DFT results

- CdRuTeO₆ in P3̄1c, No. 163: r²SCAN shifted to the HSE06 gap real part of the refractive index at 589 nm with the electric field perpendicular to c 4.10, refractive index along the c axis at 589 nm 2.14
- TiCr2B2 in I4/mmm: r²SCAN CIE L* 81, CIE 1976 a* coordinate 1, colour coordinate b* 0.00, chroma (C*ab) 1
- Li3U2HfS6 in C2/m: r²SCAN enthalpy of formation -1.71 eV per atom
- Ca2Rh4Ga3Ge in P-4m2: r²SCAN calculated band gap 0.00 eV